Relaxed structures from a DFT study of the step H* + H* → H2(g) (at neighbouring atoms of two dimers in one row (Si-H and Si-H)) on otherwise clean Si0.25Ge0.75(001)-2×1

They can include metastable forms, forms that only their symmetry keeps from distorting, and reference structures, such as a clean host or a free molecule. Many lattices were held, and may come from another functional. Learned potentials proposed many of the starting structures, and made any amorphous part.

A slab (84 Ge, 34 H and 28 Si atoms), relaxed in r2SCAN+rVV10 with the first 64 atoms held:
146
Lattice="15.8444 0 0 0 15.8444 0 0 0 21" pbc="T T F"
H 1.981 0.81 4.75
H 5.942 0.81 4.75
H 9.903 0.81 4.75
H 13.864 0.81 4.75
H 1.981 3.152 4.75
H 5.942 3.152 4.75
H 9.903 3.152 4.75
H 13.864 3.152 4.75
H 1.981 4.771 4.75
H 9.903 4.771 4.75
H 13.864 4.771 4.75
H 1.981 7.113 4.75
H 9.903 7.113 4.75
H 13.864 7.113 4.75
H 1.981 8.732 4.75
H 5.942 8.732 4.75
H 9.903 8.732 4.75
H 1.981 11.074 4.75
H 5.942 11.074 4.75
H 9.903 11.074 4.75
H 9.903 12.693 4.75
H 13.864 12.693 4.75
H 9.903 15.035 4.75
H 13.864 15.035 4.75
H 5.942 4.809 4.782
H 5.942 7.075 4.782
H 13.864 8.77 4.782
H 13.864 11.036 4.782
H 1.981 12.731 4.782
H 5.942 12.731 4.782
H 1.981 14.997 4.782
H 5.942 14.997 4.782
Ge 1.981 1.981 5.75
Ge 5.942 1.981 5.75
Ge 9.903 1.981 5.75
Ge 13.864 1.981 5.75
Ge 1.981 5.942 5.75
Si 5.942 5.942 5.75
Ge 9.903 5.942 5.75
Ge 13.864 5.942 5.75
Ge 1.981 9.903 5.75
Ge 5.942 9.903 5.75
Ge 9.903 9.903 5.75
Si 13.864 9.903 5.75
Si 1.981 13.864 5.75
Si 5.942 13.864 5.75
Ge 9.903 13.864 5.75
Ge 13.864 13.864 5.75
Ge 0 1.981 7.151
Ge 3.961 1.981 7.151
Si 7.922 1.981 7.151
Ge 11.883 1.981 7.151
Ge 0 5.942 7.151
Si 3.961 5.942 7.151
Ge 7.922 5.942 7.151
Ge 11.883 5.942 7.151
Ge 0 9.903 7.151
Ge 3.961 9.903 7.151
Ge 7.922 9.903 7.151
Si 11.883 9.903 7.151
Ge 0 13.864 7.151
Ge 3.961 13.864 7.151
Si 7.922 13.864 7.151
Ge 11.883 13.864 7.151
Si 7.899 0 8.463
Si 15.829 0.005 8.544
Ge 7.849 3.933 8.547
Ge 3.979 3.996 8.544
Ge 11.948 7.949 8.546
Ge 7.882 11.909 8.54
Si 11.914 11.853 8.487
Si 15.824 11.88 8.529
Ge 3.979 0.004 8.566
Ge 11.97 0 8.578
Ge 11.886 3.956 8.584
Ge 15.76 3.962 8.565
Ge 0.027 7.92 8.58
Ge 3.996 7.892 8.55
Ge 7.922 7.925 8.585
Ge 3.942 11.881 8.574
Si 1.918 11.851 9.842
Ge 9.938 11.852 9.841
Si 1.956 15.833 9.821
Ge 9.881 15.8 9.823
Ge 9.846 3.949 9.903
Ge 1.941 3.985 9.864
Ge 9.96 7.942 9.932
Si 2.026 7.964 9.885
Ge 5.996 0.017 9.995
Si 13.941 0.036 10.006
Ge 13.905 7.904 10.048
Ge 5.921 11.892 10.046
Ge 13.85 11.882 9.953
Ge 13.826 3.933 10.097
Ge 5.912 3.983 10.078
Ge 5.957 7.909 10.057
Ge 1.972 1.945 11.2
Si 1.981 9.922 11.172
Ge 1.98 13.85 11.172
Si 9.881 13.828 11.17
Ge 9.878 1.915 11.27
Ge 9.89 5.927 11.309
Ge 1.976 5.996 11.262
Si 9.9 9.938 11.262
Ge 13.881 13.899 11.401
Si 13.864 1.926 11.457
Ge 5.9 1.976 11.511
Ge 5.944 9.904 11.494
Ge 13.875 9.915 11.465
Ge 5.928 13.894 11.485
Ge 13.887 5.937 11.556
Ge 5.992 5.958 11.57
Si 8.043 13.881 12.673
Ge 11.773 14.036 12.694
Ge 11.831 1.847 12.799
Si 3.821 1.853 12.767
Ge 0.041 2.094 12.788
Si 0.103 5.83 12.844
Ge 11.8 9.713 12.805
Ge 3.829 9.815 12.763
Ge 8.045 9.894 12.79
Ge 0.135 9.96 12.758
Ge 0.078 13.713 12.8
Si 3.85 14.041 12.752
Ge 7.948 2.116 12.921
Ge 8.066 5.94 12.927
Ge 3.892 6.08 12.875
Ge 11.813 6.095 12.903
Si 8.933 0.05 13.514
Si 0.989 7.861 13.515
Ge 2.969 3.944 13.598
Ge 10.929 3.962 13.631
Ge 11.069 11.888 13.552
Ge 2.981 11.962 13.557
Ge 0.981 15.836 13.596
Si 8.647 11.956 13.897
Si 8.731 7.963 14.07
Ge 3.386 0.014 14.355
Ge 0.574 3.97 14.401
Ge 3.265 7.975 14.426
Ge 0.609 11.84 14.417
Ge 11.232 15.825 14.392
Ge 8.556 3.997 14.491
Ge 11.222 7.951 14.502
H 8.307 12.014 15.348
H 8.055 8.032 15.402

A slab (84 Ge, 34 H and 28 Si atoms), relaxed in rev-vdW-DF2 with the first 64 atoms held:
146
Lattice="15.8444 0 0 0 15.8444 0 0 0 21" pbc="T T F"
H 1.981 0.81 4.75
H 5.942 0.81 4.75
H 9.903 0.81 4.75
H 13.864 0.81 4.75
H 1.981 3.152 4.75
H 5.942 3.152 4.75
H 9.903 3.152 4.75
H 13.864 3.152 4.75
H 1.981 4.771 4.75
H 9.903 4.771 4.75
H 13.864 4.771 4.75
H 1.981 7.113 4.75
H 9.903 7.113 4.75
H 13.864 7.113 4.75
H 1.981 8.732 4.75
H 5.942 8.732 4.75
H 9.903 8.732 4.75
H 1.981 11.074 4.75
H 5.942 11.074 4.75
H 9.903 11.074 4.75
H 9.903 12.693 4.75
H 13.864 12.693 4.75
H 9.903 15.035 4.75
H 13.864 15.035 4.75
H 5.942 4.809 4.782
H 5.942 7.075 4.782
H 13.864 8.77 4.782
H 13.864 11.036 4.782
H 1.981 12.731 4.782
H 5.942 12.731 4.782
H 1.981 14.997 4.782
H 5.942 14.997 4.782
Ge 1.981 1.981 5.75
Ge 5.942 1.981 5.75
Ge 9.903 1.981 5.75
Ge 13.864 1.981 5.75
Ge 1.981 5.942 5.75
Si 5.942 5.942 5.75
Ge 9.903 5.942 5.75
Ge 13.864 5.942 5.75
Ge 1.981 9.903 5.75
Ge 5.942 9.903 5.75
Ge 9.903 9.903 5.75
Si 13.864 9.903 5.75
Si 1.981 13.864 5.75
Si 5.942 13.864 5.75
Ge 9.903 13.864 5.75
Ge 13.864 13.864 5.75
Ge 0 1.981 7.151
Ge 3.961 1.981 7.151
Si 7.922 1.981 7.151
Ge 11.883 1.981 7.151
Ge 0 5.942 7.151
Si 3.961 5.942 7.151
Ge 7.922 5.942 7.151
Ge 11.883 5.942 7.151
Ge 0 9.903 7.151
Ge 3.961 9.903 7.151
Ge 7.922 9.903 7.151
Si 11.883 9.903 7.151
Ge 0 13.864 7.151
Ge 3.961 13.864 7.151
Si 7.922 13.864 7.151
Ge 11.883 13.864 7.151
Si 7.897 0.001 8.469
Si 11.916 11.845 8.502
Ge 3.97 0.004 8.61
Ge 11.974 0.001 8.623
Si 15.83 0.007 8.568
Ge 7.843 3.928 8.588
Ge 3.977 4.003 8.576
Ge 11.876 3.955 8.627
Ge 15.75 3.963 8.61
Ge 0.042 7.919 8.618
Ge 3.992 7.885 8.588
Ge 7.93 7.925 8.626
Ge 11.952 7.953 8.582
Ge 3.936 11.881 8.611
Ge 7.891 11.915 8.579
Si 15.835 11.879 8.561
Ge 1.941 3.986 9.945
Si 1.917 11.848 9.91
Ge 9.961 11.844 9.91
Si 1.936 15.831 9.883
Ge 9.86 15.794 9.879
Ge 6.009 0.019 10.04
Ge 9.837 3.941 9.996
Ge 9.968 7.939 10.02
Si 2.029 7.969 9.965
Ge 13.847 11.878 9.987
Si 13.959 0.042 10.05
Ge 5.903 3.989 10.15
Ge 5.959 7.907 10.12
Ge 13.916 7.9 10.109
Ge 5.921 11.898 10.107
Ge 13.813 3.93 10.175
Ge 1.965 1.929 11.309
Si 1.986 9.927 11.261
Si 9.875 13.826 11.254
Ge 1.976 13.851 11.268
Ge 9.867 1.891 11.398
Ge 9.901 5.922 11.448
Ge 1.986 6.004 11.384
Si 9.909 9.941 11.375
Si 13.864 1.907 11.529
Ge 13.873 9.918 11.546
Ge 13.883 13.903 11.459
Ge 5.893 1.971 11.602
Ge 5.947 9.908 11.584
Ge 5.926 13.904 11.572
Ge 13.896 5.939 11.66
Ge 6.005 5.965 11.679
Si 8.049 13.895 12.77
Ge 11.775 14.082 12.788
Si 3.82 1.836 12.89
Ge 11.854 1.816 12.928
Ge 0.014 2.107 12.916
Ge 11.811 9.671 12.942
Ge 3.828 9.807 12.886
Ge 8.047 9.902 12.921
Ge 0.14 9.964 12.87
Ge 0.061 13.683 12.925
Si 3.852 14.079 12.866
Si 0.1 5.813 12.983
Ge 3.911 6.113 13.036
Ge 7.919 2.135 13.083
Ge 8.066 5.94 13.097
Ge 11.838 6.129 13.07
Si 0.997 7.848 13.648
Si 8.941 0.057 13.656
Ge 2.96 3.945 13.739
Ge 11.082 11.898 13.663
Ge 2.969 11.985 13.69
Ge 0.983 15.83 13.741
Ge 10.936 3.957 13.78
Si 8.64 11.985 14.029
Si 8.732 7.98 14.243
Ge 3.427 0.019 14.555
Ge 0.534 3.966 14.602
Ge 3.275 8.001 14.646
Ge 0.575 11.824 14.615
Ge 11.26 15.811 14.606
Ge 8.536 3.999 14.72
Ge 11.239 7.965 14.746
H 8.287 12.053 15.49
H 8.014 8.065 15.569

A slab (84 Ge, 34 H and 28 Si atoms), relaxed in PBEsol with the first 64 atoms held:
146
Lattice="15.8444 0 0 0 15.8444 0 0 0 21" pbc="T T F"
H 1.981 0.81 4.75
H 5.942 0.81 4.75
H 9.903 0.81 4.75
H 13.864 0.81 4.75
H 1.981 3.152 4.75
H 5.942 3.152 4.75
H 9.903 3.152 4.75
H 13.864 3.152 4.75
H 1.981 4.771 4.75
H 9.903 4.771 4.75
H 13.864 4.771 4.75
H 1.981 7.113 4.75
H 9.903 7.113 4.75
H 13.864 7.113 4.75
H 1.981 8.732 4.75
H 5.942 8.732 4.75
H 9.903 8.732 4.75
H 1.981 11.074 4.75
H 5.942 11.074 4.75
H 9.903 11.074 4.75
H 9.903 12.693 4.75
H 13.864 12.693 4.75
H 9.903 15.035 4.75
H 13.864 15.035 4.75
H 5.942 4.809 4.782
H 5.942 7.075 4.782
H 13.864 8.77 4.782
H 13.864 11.036 4.782
H 1.981 12.731 4.782
H 5.942 12.731 4.782
H 1.981 14.997 4.782
H 5.942 14.997 4.782
Ge 1.981 1.981 5.75
Ge 5.942 1.981 5.75
Ge 9.903 1.981 5.75
Ge 13.864 1.981 5.75
Ge 1.981 5.942 5.75
Si 5.942 5.942 5.75
Ge 9.903 5.942 5.75
Ge 13.864 5.942 5.75
Ge 1.981 9.903 5.75
Ge 5.942 9.903 5.75
Ge 9.903 9.903 5.75
Si 13.864 9.903 5.75
Si 1.981 13.864 5.75
Si 5.942 13.864 5.75
Ge 9.903 13.864 5.75
Ge 13.864 13.864 5.75
Ge 0 1.981 7.151
Ge 3.961 1.981 7.151
Si 7.922 1.981 7.151
Ge 11.883 1.981 7.151
Ge 0 5.942 7.151
Si 3.961 5.942 7.151
Ge 7.922 5.942 7.151
Ge 11.883 5.942 7.151
Ge 0 9.903 7.151
Ge 3.961 9.903 7.151
Ge 7.922 9.903 7.151
Si 11.883 9.903 7.151
Ge 0 13.864 7.151
Ge 3.961 13.864 7.151
Si 7.922 13.864 7.151
Ge 11.883 13.864 7.151
Si 7.897 0.001 8.459
Si 15.83 0.006 8.545
Si 11.919 11.85 8.486
Si 15.827 11.88 8.536
Ge 3.98 0.004 8.578
Ge 11.975 0 8.591
Ge 7.841 3.931 8.56
Ge 3.977 3.999 8.552
Ge 11.879 3.954 8.598
Ge 15.751 3.963 8.58
Ge 0.033 7.92 8.591
Ge 3.998 7.89 8.561
Ge 7.929 7.925 8.597
Ge 11.952 7.95 8.558
Ge 3.94 11.881 8.582
Ge 7.885 11.912 8.553
Si 1.95 15.834 9.832
Ge 9.872 15.79 9.832
Ge 9.838 3.938 9.933
Ge 1.938 3.99 9.887
Si 2.029 7.971 9.908
Ge 9.951 11.846 9.855
Si 1.918 11.851 9.859
Ge 6.004 0.02 10.004
Si 13.952 0.039 10.014
Ge 9.965 7.939 9.962
Ge 13.849 11.881 9.958
Ge 13.816 3.933 10.123
Ge 5.904 3.988 10.1
Ge 5.961 7.907 10.075
Ge 13.912 7.902 10.065
Ge 5.919 11.896 10.062
Ge 1.969 1.94 11.228
Si 1.983 9.927 11.197
Si 9.879 13.822 11.191
Ge 1.979 13.854 11.196
Ge 9.872 1.895 11.313
Ge 1.978 6.004 11.301
Si 9.906 9.943 11.298
Ge 9.895 5.919 11.355
Ge 13.884 13.902 11.409
Si 13.865 1.917 11.473
Ge 5.894 1.975 11.534
Ge 5.945 9.906 11.515
Ge 13.874 9.916 11.483
Ge 5.922 13.902 11.505
Ge 13.891 5.937 11.589
Ge 5.997 5.962 11.604
Si 8.043 13.895 12.685
Ge 11.775 14.073 12.71
Si 3.817 1.843 12.797
Ge 11.841 1.826 12.833
Ge 0.034 2.098 12.82
Ge 11.805 9.685 12.841
Ge 3.828 9.812 12.793
Ge 8.045 9.901 12.825
Ge 0.138 9.957 12.783
Ge 0.074 13.685 12.831
Si 3.847 14.08 12.78
Si 0.101 5.802 12.887
Ge 3.897 6.11 12.924
Ge 7.933 2.138 12.97
Ge 8.067 5.94 12.982
Ge 11.821 6.118 12.956
Si 8.958 0.068 13.51
Si 1.01 7.842 13.508
Ge 11.069 11.894 13.532
Ge 2.954 3.952 13.607
Ge 10.916 3.962 13.637
Ge 2.964 11.983 13.556
Ge 0.997 15.825 13.604
Si 8.654 11.976 13.912
Si 8.745 7.973 14.109
Ge 3.391 0.024 14.421
Ge 0.571 3.955 14.462
Ge 3.26 7.995 14.49
Ge 0.608 11.824 14.469
Ge 11.235 15.823 14.462
Ge 8.557 4.002 14.556
Ge 11.223 7.959 14.582
H 8.339 12.039 15.383
H 8.055 8.05 15.451
